Computed values

Crystal, Symmetry, System, Theory, Result
K₂P₃, "Fmmm, #69", -, r2SCAN+rVV10, calculated Kane parameter E_p for the transition across the lowest direct bandgap 0.02 eV
In₂Se₂S, "Cc, #9", -, r2SCAN+rVV10, calculated Kane parameter E_p for the transition across the lowest direct bandgap 2.04 eV; calculated absorption onset relative to the band gap 0.10 eV
SnClF, "Pnma, #62", -, r2SCAN, calculated Kane parameter E_p for the transition across the lowest direct bandgap 0.08 eV
ThZrBr8, C2, -, r2SCAN+rVV10, calculated Kane parameter E_p for the transition across the lowest direct bandgap 0.03 eV
ThTiBr₈, "Cm, #8", -, r2SCAN+rVV10, calculated Kane parameter E_p for the transition across the lowest direct bandgap 0.01 eV
hexagonal GeSb₂Te₄, "R3̄m, #166", -, r2SCAN+D4, calculated Kane parameter E_p for the transition across the lowest direct bandgap 5.88 eV; calculated absorption onset relative to the band gap 0.12 eV
BaTeS₂, "P4̄2₁m, #113", "gap: HSE06, wavelength: 589, thickness: 500", r2SCAN, calculated Kane parameter E_p for the transition across the lowest direct bandgap 0.00 eV
KICl₂, "P6₃/mmc, #194", -, r2SCAN, calculated Kane parameter E_p for the transition across the lowest direct bandgap 0.00 eV
ThHf₃O₈, "P4̄2m, #111", -, r2SCAN, calculated Kane parameter E_p for the transition across the lowest direct bandgap 0.03 eV
K3Sb, P63/mmc, -, r2SCAN+rVV10, calculated Kane parameter E_p for the transition across the lowest direct bandgap 1.68 eV; calculated absorption onset relative to the band gap 0.11 eV
CsAs, "P6̄2m, #189", -, r2SCAN+rVV10, calculated Kane parameter E_p for the transition across the lowest direct bandgap 0.00 eV; calculated absorption onset relative to the band gap 0.24 eV
Rb₂BiH, "Pnma, #62", -, r2SCAN, calculated Kane parameter E_p for the transition across the lowest direct bandgap 1.81 eV; calculated absorption onset relative to the band gap 0.10 eV
AgI₂, "P2₁/c, #14", -, r2SCAN+rVV10, calculated Kane parameter E_p for the transition across the lowest direct bandgap 0.01 eV
TiGeO₃, "R3̄, #148", -, r2SCAN, calculated Kane parameter E_p for the transition across the lowest direct bandgap 0.76 eV
NaReP2, P63/mmc, -, r2SCAN+rVV10, calculated Kane parameter E_p for the transition across the lowest direct bandgap 2.31 eV
Mg₂CoH₅, "I4mm, #107", -, r2SCAN, calculated Kane parameter E_p for the transition across the lowest direct bandgap 0.74 eV; calculated absorption onset relative to the band gap 1.40 eV
Hg₃SiF₆, "P2/m, #10", -, r2SCAN, calculated Kane parameter E_p for the transition across the lowest direct bandgap 4.39 eV
SrCd₃O₄, "Cmmm, #65", -, r2SCAN, calculated Kane parameter E_p for the transition across the lowest direct bandgap 0.00 eV; calculated absorption onset relative to the band gap 0.82 eV
Hg₃SnF₆, "P1̄, #2", -, r2SCAN+rVV10, calculated Kane parameter E_p for the transition across the lowest direct bandgap 2.84 eV
SrAuTeF, "P4/nmm, #129", -, r2SCAN+rVV10, calculated Kane parameter E_p for the transition across the lowest direct bandgap 2.21 eV
NaSnTeI, "Pmm2, #25", -, r2SCAN+rVV10, calculated Kane parameter E_p for the transition across the lowest direct bandgap 2.22 eV
ThTe2, Pnma, "gap: G0W0, wavelength: 1064, thickness: 500", r2SCAN+rVV10, calculated Kane parameter E_p for the transition across the lowest direct bandgap 0.00 eV
Li₃YBi₂S₆, "P3̄m1, #164", -, r2SCAN+D4, calculated Kane parameter E_p for the transition across the lowest direct bandgap 0.57 eV; calculated absorption onset relative to the band gap 0.53 eV
MgTiCl6, R-3, -, r2SCAN+rVV10, calculated Kane parameter E_p for the transition across the lowest direct bandgap 0.49 eV
Si₂Cl₃F, "Cm, #8", -, r2SCAN+rVV10, calculated Kane parameter E_p for the transition across the lowest direct bandgap 2.41 eV
CaHfS₃, "Pnma, #62", -, r2SCAN, calculated Kane parameter E_p for the transition across the lowest direct bandgap 0.54 eV
Cs₂PtS₂, "Immm, #71", -, r2SCAN+rVV10, calculated Kane parameter E_p for the transition across the lowest direct bandgap 0.14 eV
Na₃TlF₆, "R3, #146", "gap: HSE06, wavelength: 589, thickness: 500", r2SCAN, calculated Kane parameter E_p for the transition across the lowest direct bandgap 0.04 eV
LiSbTe₂, "R3̄m, #166", "gap: HSE06, wavelength: 589, thickness: 500", r2SCAN+rVV10, calculated Kane parameter E_p for the transition across the lowest direct bandgap 0.83 eV
Mg3SbAs, R-3, -, r2SCAN, calculated Kane parameter E_p for the transition across the lowest direct bandgap 0.00 eV; calculated absorption onset relative to the band gap 0.68 eV
TaI₂Cl₂, "Immm, #71", -, r2SCAN+rVV10, calculated Kane parameter E_p for the transition across the lowest direct bandgap 0.04 eV
MoSi₂P₂Te₂, "P6̄m2, #187", -, r2SCAN+rVV10, calculated Kane parameter E_p for the transition across the lowest direct bandgap 0.13 eV